Computed values

AlIn₂P₃ (Cm); HSE06@PBE; theoretical band gap 2.18 eV